| Crystal | Space group | Theory | n | Δn | experimental value |
|---|---|---|---|---|---|
| Cu(BF4)F | P21/c | HSE06, on the structure from r2SCAN+U+rVV10, of the electrons alone, at long wavelengths | 1.416 | 0.048 | - |
| Zn3Si2P4Te | #5 | r2SCANh, of the electrons alone, at long wavelengths | 3.014 | 0.013 | - |
| La2W3O12 | Ia-3d | r2SCAN0, of the electrons alone, at long wavelengths | 1.594 | 0.000 | - |
| Mn3Sb2S6 | #36 | PBEsol+U, on the structure from r2SCAN+rVV10, of the electrons alone, at long wavelengths | 3.436 | 0.303 | - |
| NaAlF4 | Cmcm | r2SCAN, of the electrons alone, at long wavelengths | 1.352 | 0.005 | - |
| NaFePO4 | P21/c | HSE06, on the structure from r2SCAN+U, of the electrons alone, at long wavelengths | 1.556 | 0.006 | NaFePO4 (maricite, Pnma): refractive index 1.695 (at 589 nm) |
| Ti2PoO6 | #62 | r2SCANh, of the electrons alone, at long wavelengths | 2.511 | 0.047 | - |
| FeTaO4 | P21/c | HSE06, on the structure from r2SCAN+U, of the electrons alone, at long wavelengths | 2.306 | 0.134 | - |
| KNaCu6S4 | R-3m | r2SCAN, of the electrons alone, at long wavelengths | 2.467 | 0.706 | - |
| Na3CN5 | #221 | r2SCAN, of the electrons alone, at long wavelengths | 1.583 | 0.000 | - |
| GdTiMoO6 | P21/c | HSE06, on the structure from r2SCAN+U, of the electrons alone, at long wavelengths | 2.352 | 0.082 | - |
| Mn2WP12 | #15 | r2SCAN, of the electrons alone, at long wavelengths | 4.447 | 0.116 | - |